TiAl3 in I4/mmm, D022 structure, in tension along [110], other stresses relaxed
functional: r2SCAN meta-GGA
remark: run without spin, though a magnetic state lies lower at the highest stress
stiffness of the softest long-wavelength acoustic wave (at 15% tensile strain): 16.2 GPa

tungsten carbide in P-6m2, WC-type structure, in shear on (11-22) along [-1-123], other stresses relaxed
functional: r2SCAN meta-GGA
stiffness of the softest long-wavelength acoustic wave (at 24.5% shear strain): 85.9 GPa